Simulation summary

schiavinatoite (NbBO₄) / DFT (r2SCAN) / largest principal value of the r2SCAN BTE lattice thermal conductivity tensor at 300 K: 46.15 W/mK
WTh₃N₆ (No. 36) / DFT (r2SCAN) / largest principal value of the r2SCAN BTE lattice thermal conductivity tensor at 300 K: 6.56 W/mK
ZnNdSbO (No. 129), temperature: 300 / DFT (r2SCAN) / largest principal value of the r2SCAN BTE lattice thermal conductivity tensor at 300 K: 4.19 W/mK / average lattice thermal conductivity κL at 300 K without isotope scattering (Boltzmann transport equation, r2SCAN): 3.48 W/mK / proportion of heat-carrying phonon scattering due to four-phonon interactions in an r2SCAN BTE calculation at 300 K: 11.4 % / r2SCAN BTE mean free path Λ50 at 50% thermal conductivity accumulation at 300 K: 12.0 nm / r2SCAN phonon thermal conductivity in the a direction at 300 K from Boltzmann transport theory: 4.19 W/mK / κph(300 K) parallel to b from the Peierls–Boltzmann equation at the r²SCAN level: 4.19 W/mK
Bi₂Ca₄O₉ (No. 165) / DFT (r2SCAN) / largest principal value of the r2SCAN BTE lattice thermal conductivity tensor at 300 K: 6.17 W/mK
LaPO4 (P21/c) / DFT (r2SCAN) / largest principal value of the r2SCAN BTE lattice thermal conductivity tensor at 300 K: 4.33 W/mK
ZrNa₂S₃ (No. 12) / DFT (r2SCAN) / largest principal value of the r2SCAN BTE lattice thermal conductivity tensor at 300 K: 2.66 W/mK
AlSiCN (No. 31), temperature: 300 / r2SCAN+rVV10 / largest principal value of the r2SCAN BTE lattice thermal conductivity tensor at 300 K: 303.07 W/mK / average lattice thermal conductivity κL at 300 K without isotope scattering (Boltzmann transport equation, r2SCAN): 269.38 W/mK / proportion of heat-carrying phonon scattering due to four-phonon interactions in an r2SCAN BTE calculation at 300 K: 1.6 % / r2SCAN BTE mean free path Λ50 at 50% thermal conductivity accumulation at 300 K: 455.3 nm / r2SCAN phonon thermal conductivity in the a direction at 300 K from Boltzmann transport theory: 303.07 W/mK / κph(300 K) parallel to b from the Peierls–Boltzmann equation at the r²SCAN level: 243.50 W/mK
AlSbO₃ (No. 14) / DFT (r2SCAN) / largest principal value of the r2SCAN BTE lattice thermal conductivity tensor at 300 K: 5.16 W/mK